First-principles data

Crystal; Symmetry; System; Theory; Conduction band minimum below the vacuum level [eV]
InGaSSe; -; free-standing 2D crystal; r²SCAN; 4.42
(11-20)-oriented 2H-BaNiO3 surface; -; slab thickness = 5.6 Å; GGA-PBEsol; 3.56
(100)-oriented BiInO3 surface; Pna21; slab thickness = 11.9 Å; HSEsol; 3.23
(100)-oriented Ba2HgSbBi surface; Cmc21; slab thickness = 9.8 Å; HSE06; 2.65
(010)-oriented ordered Hg0.75Zn0.25S surface; Cm; slab thickness = 8.1 Å; r²SCAN; 4.63
(11-20)-oriented YCuS2 surface; P3m1; slab thickness = 5.8 Å; vdW-DF-cx; 3.21
RbKNaSb; P-3m1; (10-10) surface, 9.7 Å film; HSE06; 2.10
(010)-oriented AgInTe2 surface; Pna21; slab thickness = 9.1 Å; HSE06; 3.80
(001)-oriented TlZnCl3 surface; C2/m; slab thickness = 4.9 Å; HSE06; 2.44
(100)-oriented Y2Ge3N4O3 surface; P-421m; slab thickness = 11.7 Å; HSEsol; 2.83
(100)-oriented ordered TlBr0.8I0.2 surface; C2/m; slab thickness = 20.3 Å; AM05; 2.83
(11-20)-oriented Ga3NPSb surface; P3m1; slab thickness = 7.5 Å; GGA-PBEsol; 4.39